## intermetallic CuAl$_2$ in I4/mcm, #140, Pt-for-Cu substitution
r2SCAN results
Bader charge of Pt: -3.89 e
magnetic moment of Pt: 0.0 μB
relaxation volume: 5.7 Å³
shortest Pt-Cu distance: 2.50 Å
shortest Pt-Al distance: 2.58 Å

## gas-phase silylation reaction SiBr$_4$ + SiH$_4$ → SiH$_3$SiBr$_3$ + HBr
PW6B95-D3(BJ)//ωB97X-D3(BJ) results
remark: not checked against measurements
reaction enthalpy at 298 K: 71.3 kJ/mol

## gaseous Ru(PMe3)⁺, quartet, cation of: (trimethylphosphine)ruthenium
ωB97X-D3(BJ) results
Hirshfeld charge on the Ru atom: 0.53 e
Hirshfeld charge on the trimethylphosphine ligand: 0.47 e
Hirshfeld spin population on the Ru atom: 2.92
Hirshfeld spin population on the trimethylphosphine ligand: 0.08

## aqueous SiH$_2$(GeH$_3$)-GeH$_3$ + HF$_2$⁻ reaction (Si–Ge cleavage, SiGe cluster model), 1 M etchant, 3 more waters treated explicitly, associative channel
ωB97M-V/C-PCM//B3LYP-D4 results
remark: this method missed its lab check; no saddle was found, so a constrained structure stands in for it
Gibbs energy of the second transition state relative to the separated reactants (Si-Ge breaks, 25 °C): 77.9 kJ/mol

## amorphous indium gallium oxide with an atomic In:Ga ratio of 1:1, metal atom (of those within 4 Å) whose 1s level changes most at an O vacancy (charge +2)
HSE06 ΔSCF on r2SCAN geometries results
remark: not checked against measurements; a learned potential made the glass; some sites include a lasting rearrangement of the glass
scatter (1σ) of the core-level Ga 2p binding-energy shift (over 6 sites where that is Ga): 0.51 eV
scatter (1σ) of the core-level In 3d binding-energy shift (over 10 sites where that is In): 0.56 eV

## InN(10$\bar{1}$0) clean surface, reaction Si (adatom) + In (top layer) → Si (top layer) + In (adatom) (an adatom's exchange into the top layer), cell cross-section 1.61 nm² parallel to the surface
transition-state theory on r2SCAN+rVV10 results
remark: not checked against measurements; a carrier lies partly on the slab's underside; its electronic state is in doubt
log10 of the rate constant of crossing the barrier in s⁻¹ (from an intermediate, 400 °C): 5.6
log10 of the rate constant of crossing the barrier in s⁻¹ (from an intermediate, 550 °C): 6.9
log10 of the rate constant of crossing the barrier in s⁻¹ (from an intermediate, 700 °C): 7.7

## production of SiH$_3$⁻ plus Mg(SiH$_3$) by dissociative attachment of a free electron to vapor-phase Mg(SiH$_3$)$_2$
CCSD(T)//ωB97X-D3(BJ) results
remark: not checked against measurements
thermochemical threshold energy at 0 K: 1.17 eV

## clean TiN(100) surface, F atom (bonded to Ti of the surface) of adsorbed atomic F, adsorption density 0.86 nm⁻²
PBEsol ΔSCF on r2SCAN+rVV10 geometries results
remark: not checked against measurements
core-level F 1s binding-energy shift (relative to F bonded to H in gaseous HF, after adding the adsorbate-free surface's work function): -7.44 eV

## the gas-phase dissociation Ir(MeCp)(chd)⁻ (rearranged) → Ir(chd) + MeCp⁻, chd: 1,3-cyclohexadiene
ωB97M-V//ωB97X-D3(BJ) results
remark: not checked against measurements; the ion is at best metastable
dissociation energy at 0 K: 3.15 eV

## gas-phase dissociative electron attachment e⁻ + CF3COMe → CF3CO + CH3⁻, parent molecule: 1,1,1-trifluoroacetone
ωB97M-V//ωB97X-D3(BJ) results
remark: not checked against measurements
thermochemical threshold energy at 0 K: 3.78 eV

## RuSi in Pm-3m, interstitial H, most stable site, H next to 2 Ru and 2 Si
r2SCAN results
shortest H-Ru distance: 1.68 Å
shortest H-Si distance: 1.82 Å
distance of H from the nearest ideal Ru site: 1.61 Å

## tetragonal PbTiO$_3$, Mo-for-Ti substitution
r2SCAN results
distance from the Mo atom to its nearest neighbour, O (charge +1): 1.73 Å
displacement of the Mo atom from the lattice site (charge +1): 0.08 Å
distance from the Mo atom to its nearest neighbour, O (charge 0): 1.85 Å
displacement of the Mo atom from the lattice site (charge 0): 0.19 Å

## a-TiO$_2$ with a surface OH coverage of 4.1 per nm², reaction OH* + BuSH → SBu* + H2O (BuSH = butanethiol), at a gas pressure of 10 Pa, in a 1.46 nm² simulation cell
transition-state theory on optB88-vdW//r2SCAN+rVV10 results
remark: not checked against measurements; one patch of a glass that a learned potential made
Arrhenius activation energy of desorption of the gaseous product (250 °C): 0.64 eV
log10 of the rate constant of desorption of the gaseous product in s⁻¹ (250 °C): 10.7

## near-interface N dangling bond back-bonded to three Ga atoms in Al$_2$SiO$_5$/GaN(0001), 1.2 Å from the Al$_2$SiO$_5$/N-face GaN(000$\bar{1}$) interface (interface 2), on the GaN side
HSE06 results
remark: one site in one model; this method failed its lab check on Si and SiC
transition level above valence band of GaN (0/-1): 1.37 eV

## 4H-SiC in P63mc, Y on C's site, 4H polytype, quasi-cubic (k) C site, charge +3, Y relaxed off the site, like an interstitial beside a vacancy
PBEsol results
remark: from a small supercell, whose images affect the defect strongly
distance from Y to Si (the nearest Si among the neighbors of Y and of its starting site): 2.36 Å
distance from Y to Si (the 2nd nearest Si among the neighbors of Y and of its starting site): 2.39 Å
distance from Y to C (the 2 nearest C among the neighbors of Y and of its starting site): 2.42 Å
distance from Y to Si (the 3rd to 4th nearest Si among the neighbors of Y and of its starting site): 2.74 Å

## bare Ru(0001) surface, reaction Hf(NMe2)4 → C8H23HfN4* + H* (by C-H scission; Hf(NMe2)4 = tetrakis(dimethylamido)hafnium) at a full inhibitor layer of 2,2,6,6-tetramethyl-3,5-heptanedione (enol) (bound by Hthd → C11H19O2* + ½ H2; 1.9 per nm²), cell footprint 1.57 nm²
optB88-vdW//r2SCAN+rVV10 results
remark: not checked against measurements
transition-state energy (relative to the separated reactants): 0.76 eV
activation barrier (from the adsorbed state): 1.63 eV
shift of the transition-state energy by the inhibitor (inhibited less uninhibited surface, each at its best site): 3.49 eV